Calculated properties

Calculations on ruthenium (10-10) surface, bare before adsorption, with 1.1 × 10¹⁴ Cl atoms/cm² adsorbed (lateral cell area of 0.92 nm²) with rev-vdW-DF2//r²SCAN+rVV10 (remark: its electronic state is in doubt; r2SCAN+rVV10 missed its lab check on level shifts; r2SCAN+rVV10's magnetism here may be an artefact) yield a work function Φ of 5.18 eV and a change in surface work function compared with the surface before modification of 0.17 eV.
With transition-state theory on HSE06-D3(BJ)//r²SCAN+rVV10 with a CCSD(T) cluster correction, we obtain for the reaction SiH3(g) + H* → SiH4(g) (abstraction by a radical) at a surface Si atom that is rebonded to a step on hydrogen-passivated silicon (001) 2×1 surface having SB steps with rebonded edge atoms (4.73 nm² slab cell) (remark: r2SCAN+rVV10 missed its lab check on barriers; a barrierless path may exist) a common logarithm of the barrier-crossing frequency per free site, in s⁻¹, from the gas at 1 Torr and 400 °C of 4.2, a common logarithm of the barrier-crossing frequency per free site, in s⁻¹, from the gas at 1 Torr and 600 °C of 4.3, a common logarithm of the barrier-crossing frequency per free site, in s⁻¹, from the gas at 1 Torr and 800 °C of 4.4 and a common logarithm of the barrier-crossing frequency per free site, in s⁻¹, from the gas at 1 Torr and 1000 °C of 4.5.